| formula | symmetry | method | remark | result |
|---|---|---|---|---|
| intermetallic Pd2AgZn | No. 225 | DFT (r2SCAN) | - | volumetric mass density 10.65 g/cm3; avg. NN distance rNN 2.694 Å; lattice parameter along the a axis 6.222 Å; average nearest-neighbor distance at the 8-coordinate Zn site 2.694 Å |
| iron molybdenum germanide FeMo5Ge2 | No. 115 | DFT (r2SCAN) | - | volumetric mass density 9.616 g/cm3; avg. NN distance rNN 2.505 Å; lattice parameter along the a axis 4.896 Å; lattice constant c 4.905 Å; average distance from Fe to its 14 nearest neighbors 2.844 Å; average distance from Mo to its 14 nearest neighbors 2.847 Å |
| lutetium zinc carbide Lu2ZnC | No. 194 | DFT (r2SCAN) | - | volumetric mass density 9.256 g/cm3; avg. NN distance rNN 2.571 Å; lattice parameter along the a axis 3.499 Å; lattice constant c 14.46 Å; average nearest-neighbor distance at the 3-coordinate Lu site 2.405 Å |
| SrZn2Pd3 | P6/mmm | DFT (r2SCAN) | - | volumetric mass density 8.157 g/cm3; avg. NN distance rNN 2.681 Å; lattice parameter along the a axis 5.652 Å; lattice constant c 3.955 Å; average distance from Zn to its 6 nearest neighbors 2.564 Å; average distance from Pd to its 6 nearest neighbors 2.651 Å |
| HfPdGe | F-43m | DFT (PBEsol) | - | volumetric mass density 10.68 g/cm3; avg. NN distance rNN 2.623 Å; lattice parameter along the a axis 6.058 Å; average nearest-neighbor distance at the 4-coordinate Hf site 2.623 Å |
| intermetallic Zr2Ru | No. 164 | DFT (r2SCAN) | - | volumetric mass density 8.358 g/cm3; avg. NN distance rNN 2.805 Å; lattice parameter along the a axis 4.785 Å; lattice constant c 5.682 Å; average nearest-neighbor distance at the 8-coordinate Zr site 2.910 Å |
| ordered MoPtSe3.5Te0.5 | No. 156 | r2SCAN+rVV10 | doubtful: a missing or small moment may come from starting with too little spin, or none | volumetric mass density 7.887 g/cm3; avg. NN distance rNN 2.549 Å; lattice parameter along the a axis 3.588 Å; lattice constant c 23.84 Å; average nearest-neighbor distance at the 6-coordinate Mo site 2.581 Å |
| strontium tin selenide Sr4SnSe5 | No. 166 | hybrid DFT (HSE06) | - | volumetric mass density 4.739 g/cm3; avg. NN distance rNN 3.112 Å; lattice parameter along the a axis 4.407 Å; lattice constant c 53.99 Å; average nearest-neighbor distance at the 6-coordinate Se site 3.117 Å |
| rubidium lithium platinum oxide Rb2Li2PtO4 | No. 12 | DFT (r2SCAN) | - | volumetric mass density 6.304 g/cm3; avg. NN distance rNN 2.108 Å; lattice parameter along the a axis 12.06 Å; unit-cell parameter b 3.300 Å; lattice constant c 6.169 Å; β angle of the conventional unit cell 107.8 degrees |
| SrSn2SbAs | C2/m | DFT (r2SCAN) | - | volumetric mass density 5.684 g/cm3; avg. NN distance rNN 2.920 Å; lattice parameter along the a axis 18.54 Å; unit-cell parameter b 4.380 Å; lattice constant c 7.576 Å; β angle of the conventional unit cell 97.69 degrees |
| strontium indium tin germanide Sr3In2SnGe | No. 44 | DFT (r2SCAN) | - | volumetric mass density 4.998 g/cm3; avg. NN distance rNN 3.057 Å; lattice parameter along the a axis 4.501 Å; unit-cell parameter b 4.959 Å; lattice constant c 20.36 Å; average nearest-neighbor distance at the 3-coordinate In site 2.774 Å |
| intermetallic HfTiNbZn | No. 99 | DFT (PBEsol) | - | volumetric mass density 9.276 g/cm3; avg. NN distance rNN 2.790 Å; lattice parameter along the a axis 3.309 Å; lattice constant c 6.290 Å; average nearest-neighbor distance at the 14-coordinate Zn site 3.008 Å |